First-principles data

crystal; space group; system; theory; remark; ionisation energy [eV]
SnZnF6(01-12) surface; R-3, rhombohedral; -; DFT (r2SCAN); -; 10.29
hexagonal Tb(OH)3; P63/m; (10-10) surface; DFT (r2SCAN); 4f levels left out; 6.00
CdSmCsSe3(010) surface; Cmcm, orthorhombic; -; r2SCAN+rVV10; 4f levels left out; 3.28
GaHg2AgS4(001) surface; I-42m, tetragonal; -; DFT (r2SCAN); -; 5.69
NaCa2Ge3O9H(100) surface; P-1, triclinic; -; DFT (r2SCAN); -; 7.51
Sn2TiO4(110) surface; P4_2/mbc, tetragonal; -; DFT (r2SCAN); -; 4.96
antiperovskite SnCa3O(110) surface; -; -; r2SCAN+rVV10; -; 1.93
ZrCe2O6(0001) surface; P-3m1, trigonal; -; DFT (r2SCAN); -; 6.53
Ag2GeSe2S; Cmc21; (100) surface; r2SCAN+rVV10; -; 5.66
Mg5CuO6(10-1) surface; C2/m, monoclinic; -; r2SCAN+U+rVV10; -; 5.04
FeLaTeO6(2-1-12) surface; P312, trigonal; -; DFT (r2SCAN); -; 5.75
Sr4LiSi4N8F(110) surface; P4nc, tetragonal; -; DFT (r2SCAN); -; 4.13